| formula | symmetry | theory | volume [Å³ per atom] |
|---|---|---|---|
| LaMgIrIn4 | No. 123 | r2SCAN | 24.1 |